Calculated properties

Crystal; System; Theory; Intrinsic atomic orbital (IAO) charge of the Co atom [e]; Mean intrinsic atomic orbital charge per 5-aminotetrazolate ligand [e]; IAO-derived charge of the aquo ligand [e]; IAO charge on the hydroxide ligand [e]; IAO charge on the most positive H [e]; Co atomic spin density
[Co(CH2N5)2(OH)(H2O)]⁻ in aqueous solution; "tetrahedral, quartet, ligand bound by 2 ring N; ligand, in any protonation state: 5-aminotetrazolate"; ωB97M-V/SMD//B3LYP-D4 with no outer waters; 1.35; -0.85; 0.10; -0.74; 0.440; 2.74